DFT results

DD-PBE0 run on O-site N in amorphous Ga-Zn mixed oxide ([Ga]:[Zn] = 2:1), on a fourfold O site with Ga (1.85, 2.03 Å) and Zn (2.12, 2.15 Å) neighbors in the pristine host, Fermi energy at the conduction band edge, with respect to ½N2 and ½O2 (remark: a learned potential made the glass; not checked against measurements, and a related check on crystals missed; one site in one model) finished: energy required to form the defect in charge state -1 = 2.73 eV
PBE0-D3(BJ) on r2SCAN+rVV10 geometries run on a-SiC:H (42 at.% H, Si40C44H60), reaction Si-C + HF → Si-F + H-C of one molecule with one Si-C bond, lowest value found among bonds of this type (remark: barely checked against measurements; the glass is a bond-switching model; probably about 0.2 eV too low, to judge by coupled cluster on molecules) finished: transition state energy E_TS (referenced to the free gas and pristine glass) = 0.68 eV
PBEsol run on SnP3 (space group No. 166), relaxed using the r2SCAN functional finished: ⟨v_F⟩ = 7.14 ×10⁵ m/s
RPBE//rev-vdW-DF2 run on reaction TiI4(g) + 4 SiHCl3(g) + 2 H2(g) → TiSi2(s) + 2 SiCl4(g) + 4 HCl(g) + 4 HI(g) (remark: this method missed its lab check, putting depositions too far uphill) finished: E_elec(products) − E_elec(reactants) = 5.87 eV, reaction free energy at 200 °C with each gas at 1 bar = 3.98 eV, reaction free energy at 300 °C with each gas at 1 bar = 3.62 eV, reaction free energy at 400 °C with each gas at 1 bar = 3.27 eV
r2SCAN+rVV10//rev-vdW-DF2 run on reaction SiF* → F* + Si* on Si-terminated hexagonal MoSi2(10-11) (remark: the same calculation in rev-vdW-DF2 missed its lab check) finished: E_TS − E_IS, with the adsorbed reactant as initial state = 1.22 eV
r²SCAN run on InGaZnO4 (space group No. 10), Mn incorporated on the Ga sublattice, cation-ordered structure, total magnetic moment 3 μB for q = +1 and 4 μB for q = 0 finished: mass-weighted lattice relaxation ΔQ between the +1 and 0 charge states = 2.90 amu^½ Å, max. atomic displacement, +1/0 = 0.27 Å
transition-state theory on rev-vdW-DF2//r2SCAN+rVV10 run on clean W(110), MoCl5 adsorbed on a full inhibitor layer of 1,2,4-triazole (bound by triazole → C2H3N3*; 2.7 per nm²), less one molecule per cell,, 1.48 nm² of surface per supercell (remark: not checked against measurements; with estimated vibrations) finished: Arrhenius activation energy of molecular desorption at 400 °C = 6.12 eV, log10[k_des,mol (s⁻¹)] at 250 °C = -40.3, log10[k_des,mol (s⁻¹)] at 400 °C = -27.1, log10[k_des,mol (s⁻¹)] at 550 °C = -18.8
binary-encounter-Bethe (BEB) theory on Hartree-Fock orbitals with an ωB97M-V threshold run on gaseous SO2Br2, name: dibromodioxosulfur (remark: not checked against measurements) finished: maximum total EI cross section = 11.5 Å², electron energy at the peak of the ionisation cross section = 79 eV
PBEsol ΔSCF on r2SCAN+rVV10 geometries run on Si(100)-p(2×2) (clean, buckled dimers), C atom (bonded to 3 H and C) of intact adsorbed Pt(MeCp)Me3, adsorbed at an areal density of 0.85/nm² (remark: not checked against measurements; partly dissociated, with a bond stretched by over 18%; at best metastable, as a reacted form is lower) finished: core-level C 1s binding-energy shift (relative to C bonded to 3 H and C in gaseous Pt(MeCp)Me3) = -0.71 eV
PBEsol (partly with r2SCAN force constants) + T-matrix and Boltzmann transport run on β-Ga2O3 (space group No. 12), Na incorporated on the Ga sublattice, octahedral Ga site, -2 charge state, free-carrier scattering neglected, defect concentration 1×10²⁰ cm⁻³ (remark: the same calculation in r2SCAN missed its lab check on dopants that give free carriers; the longest shear waves are probably too slow) finished: average phonon-defect scattering rate at 1 THz due to the mass difference only = 0.039 ns⁻¹
PBEsol run on Ni5Al3 (space group No. 65), aluminum atoms randomly occupying nickel lattice sites, 10% of Ni sites, equivalent to 6.2 per 100 total lattice sites finished: rms displacement u_rms of atoms from their lattice sites = 0.12 Å, largest principal strain against the perfect crystal at equal volume (in any cell, uncertain by up to 2 points) = 1.4 %
r2SCAN+rVV10 run on a rearranged form of amorphous Si3N4 with NH2 and NH, after adsorbing 0.9 HCl per nm², 1.16 nm² cell (remark: a rebuilt layer, which a real surface needn't reach; from a provisional projection; one patch of a glass that a learned potential made) finished: ⟨ICOHP⟩ of H–N bonds, added H bound to 1 N = -8.84 eV, ⟨ICOBI⟩(H–N), added H, CN_N = 1 = 0.88
RPBE on rescaled PBEsol geometries run on CoAl (space group Pm-3m), free-standing 0.8 nm thick (110) film, 4 atomic layers, with 8.9 F atoms/nm² adsorbed in an ordered layer on the top face, 300 K, current along [1-10] (remark: not checked against measurements) finished: width-normalised Sharvin conductance G_Sh/W = 4.60 G₀/nm, ballistic conductance per unit area = 0.438 ×10¹⁵ S/m², bulk-normalized ballistic conductance per area = 1.05, conductivity relative to bulk at the same constant relaxation time = 0.436, ballistic conductance normalised by that of the bare film for the same transport direction = 0.799
r²SCAN run on a Ga vacancy near the interface of Al2O3 on GaN(0001), 1.6 Å into the GaN from interface 2, the N face, (000-1), of GaN against Al2O3, at a site bonded to 4 N (remark: one site in one model; one charge is only metastable; the defect moves or rebonds away from this site; not converged with the cell's size; the same calculation in HSE06 missed its lab check) finished: energy of the +4/+3 transition level relative to the valence-band edge of GaN = -0.15 eV
PBE0-D3(BJ)//ωB97X-D3(BJ) run on the gas-phase dissociative ionization e⁻ + AlMe(OiPr) → AlMe⁺ + OiPr + 2 e⁻ (remark: not checked against measurements) finished: 0 K thermochemical limit for the reaction = 11.04 eV
r2SCAN+rVV10//rev-vdW-DF2 run on reaction NH3* + F* → NH2* + HF* on Ir(111) precovered with 13.6 F per nm², slab area 1.03 × 10⁻¹⁴ cm² per cell (remark: the same calculation in rev-vdW-DF2 missed its lab check on clean surfaces' barriers; only an estimate, as no saddle converged) finished: barrier height from the separately adsorbed reactants = 1.29 eV, transition-state energy relative to that on the clean surface, both referenced to the gas phase = -1.56 eV
ωB97M-V without VV10//ωB97X-D3(BJ) run on gaseous SiH2BrI, name: bromoiodosilane finished: magnitude of the dipole moment = 0.96 D
ωB97M-V//ωB97X-D3(BJ) run on gaseous WOS2, name: oxodisulfidotungsten finished: W 5d character of the added electron's orbital in the geometry-optimised anion = 69 %, W 6s character of the added electron's orbital in the geometry-optimised anion = 24 %, excess-electron orbital RMS radius (optimised anion) = 1.4 Å
rev-vdW-DF2 run on clean Ag(111), ordered monolayer of the carboxylic acid C5H10O2 (R-COOH → RCOO* + ½ H2, R = butyl), 4.63 molecules/nm², 1 per cell (remark: this kind of calculation missed its lab check; such changes were mostly too negative) finished: work function shift ΔΦ on coating = -0.49 eV
r2SCAN with semicore states run on a-In-Zn-O (cation ratio In:Zn = 1:1), O atom (bonded to 2 In and 2 Zn at 1.91 to 2.20 Å), non-defective cell, melt-quench realization 1 (remark: such values missed their lab check; a learned potential made the glass) finished: C_Q(¹⁷O) = -2.31 MHz
optB88-vdW//rev-vdW-DF2 run on reaction Al(N(CH3)2)(Cp)* → Al(N(CH3)2)* + (Cp)* on Al-terminated θ-CuAl2(001) (remark: the same calculation in rev-vdW-DF2 missed its lab check) finished: E_TS − E_IS, with the adsorbed reactant as initial state = 0.68 eV
LDA on r2SCAN geometries run on ZnSe (space group F-43m), shifted antiphase boundary on (110), after sliding sideways from the ideal structure (remark: not checked against measurements) finished: fault energy per unit area = 496 mJ/m²
rev-vdW-DF2//r2SCAN+rVV10 run on YF3 (010), reaction Y* + 3 F* + 2 SiH4(g) → Y vacancy + YH2F(g) + 2 SiH3F(g) at a top Y atom (originally bonded to 8 F), periodic surface cell, 1.66 nm² in area (remark: r2SCAN+rVV10 missed its lab check on which materials etch) finished: overall reaction energy per removed atom = 8.23 eV
ωB97X-D3(BJ) run on transition state of the gas-phase protolysis NiCp2 + CH3OH → Ni(CH3O)Cp + CpH, reaction path with spin multiplicity 3 finished: interatomic distance R(H-C) of the incipient bond = 1.26 Å, Mayer bond order of the incipient H···C bond = 0.62